At the Stillinger-Weber (force field) level, a 2D sheet of WMoTe4 shows a lowest q = 0 optical phonon frequency ν_opt (minus sign if imaginary) of 87.82 cm⁻¹.
According to r2SCAN meta-GGA, AuMnS2 [R-3m] has a density of states N(E) averaged over approximately EF ± 0.4 eV of 0.309 states/eV per atom and a max. atomic spin moment ms of 2.173 μ_B.
According to PBE+D3(BJ), ZrCl4 [P2/c] (+1.5% biaxial strain in the (010) plane) has a static k value of 6.0.
According to LAK, HfZr2TiO8 [C2/m] has a formation energy from the elements of -3.71 eV/atom.
At the r2SCAN meta-GGA level, MgZnSiO4 [Imma] shows an electron band mass of 0.36 m₀.
According to r²SCAN+rVV10, a 2D sheet of TiPtSTe3 (biaxial in-plane strain ε = -1.5%) has a density of states N(E) averaged over approximately EF ± 0.2 eV of 0.243 states/eV per atom.
According to PBE+D3(BJ), Sb2AlAs3 [P3m1] (remark: doubtful: it relaxed to a cell whose proportions differ from the given one's by over 8%) has a formation energy from the elements of 0.08 eV/atom.
At the rev-vdW-DF2 level, SnGe4S3Te2 [R3m] (ε_[1-100] = -1.5%, uniaxial) shows a strain energy per atom of 1.059 meV atom⁻¹ and a uniaxial tensile stress (negative in compression) of -0.946 GPa.
According to DFT-LDA, MgGeTe3 [Pm] (+2.4% equibiaxial strain in (001), other strain components zero) has a calculated Eg of 0.25 eV.
According to DFT (PBEsol), La2Cl3Br3 [Pm] has a minimum distance from Br to its nearest neighbors of 3.046 Å and a maximum first-shell Br–neighbour separation r_max of 3.691 Å.
According to r2SCAN meta-GGA, SrAlGe [P-6m2] (remark: without LO-TO splitting) has an ω_max(Γ) of 359 cm⁻¹.
At the PBE+D3(BJ) level, InTe [R3m] (at p = 1.5 GPa) shows an a-axis length of 4.261 Å, a unit-cell edge length c of 25.46 Å, a crystal density of 6.033 g/cm^3, a mean NN distance of 2.798 Å and a minimum pair distance r_min around In sites of 2.759 Å. When InTe (tetragonal, I4/mcm) at ambient pressure is measured, the density is 6.29 g/cm³.